{"formula": "MnPd7As2Te2", "sg": "I4/mmm", "xc": "r2SCAN", "resistivity × MFP, worst axis [×10⁻¹⁶ Ω m²]": 37.1, "transport spin polarization [%]": 0.0}
{"formula": "CsPaH2F8", "sg": "P-3", "xc": "r2SCAN shifted to the HSE06 gap + SOC", "long-wavelength refractive index": 1.45, "ion-clamped dielectric constant": 2.11, "index of refraction at 589 nm": 1.46, "long-wavelength birefringence": 0.033, "birefringence (λ = 589 nm)": 0.034, "Abbe value": 77}
{"formula": "hexalithium uranate (Li6UO6)", "sg": "R-3m", "xc": "r2SCAN shifted to the HSE06 gap + SOC", "refractive index at 589 nm (E ⊥ c)": 1.82, "index of refraction along c at a wavelength of 589 nm": 1.74}
{"formula": "BaAg2NiF6", "sg": "P21/c", "xc": "HSE06", "calculated minimum direct band gap [eV]": 4.02}
{"formula": "La2Au", "sg": "Pnma", "xc": "r2SCAN", "elastic stiffness C44 [GPa]": 18.8, "elastic stiffness C55 [GPa]": 11.3, "elastic stiffness C66 [GPa]": 21.6}
{"formula": "Ac2CuSbS5", "sg": "Cmc21", "xc": "r2SCAN", "centre of gravity of the occupied Sb 5s states with respect to the top of the valence band [eV]": -8.30, "Sb 5p PDOS per atom integrated over occupied states": 2.3, "S 3p PDOS per atom integrated over occupied states": 4.7, "centre of gravity of the occupied S 3p states with respect to the top of the valence band [eV]": -3.06}
{"formula": "magnesium chromate(VI) (MgCrO4)", "sg": "C2/m", "xc": "HSE06", "calculated bandgap [eV]": 3.8}
{"formula": "MgNiF4", "sg": "I41md", "xc": "r2SCAN+U", "elastic stiffness C11 [GPa]": 227, "elastic stiffness C12 [GPa]": 23.5, "elastic stiffness C13 [GPa]": 80.2, "elastic stiffness C33 [GPa]": 210, "elastic stiffness C44 [GPa]": 50.4, "elastic stiffness C66 [GPa]": 18.7}
{"formula": "Na2CaMnCl6", "sg": "R3", "xc": "r2SCAN+U+rVV10", "μ_Mn [μ_B]": 4.50}
{"formula": "Ca3In2As4", "sg": "Pnnm", "xc": "r2SCAN+rVV10", "In 5s PDOS per atom integrated over occupied states": 1.0, "centre of gravity of the occupied In 5s states with respect to the top of the valence band [eV]": -6.40, "In 5p PDOS per atom integrated over occupied states": 1.8, "As 4s PDOS per atom integrated over occupied states": 1.7, "centre of gravity of the occupied As 4s states with respect to the top of the valence band [eV]": -10.45, "As 4p PDOS per atom integrated over occupied states": 4.4}
{"formula": "TaNbCS2", "sg": "P3m1", "xc": "r2SCAN+rVV10", "g(EF) [per eV per atom]": 0.28}
{"formula": "FePtAl2", "sg": "Fm-3m", "xc": "r2SCAN", "fractional change in magnetic moment per fractional change in volume": 3.31, "inverse volume compressibility [GPa]": 153}
{"formula": "C7H7N5", "sg": "P21/c", "xc": "HSE06", "calculated bandgap [eV]": 3.5}
{"formula": "ordered CsCd0.5Zn0.5Cl3", "sg": "Fm-3m", "xc": "r2SCAN+rVV10", "calculated bandgap [eV]": 2.4}
{"formula": "Li7MoO6", "sg": "P1", "xc": "r2SCAN+U", "cell volume per atom [Å³/atom]": 9}
{"formula": "LaNi2Ge2", "sg": "P4/nmm", "xc": "r2SCAN", "imaginary dielectric function ε2 (interband only) at 0.5 eV": 71, "imaginary dielectric function ε2 (interband only) at 0.75 eV": 36, "imaginary dielectric function ε2 (interband only) at 1 eV": 26, "imaginary dielectric function ε2 (interband only) at 1.25 eV": 19, "imaginary dielectric function ε2 (interband only) at 1.5 eV": 14, "imaginary dielectric function ε2 (interband only) at 2 eV": 14}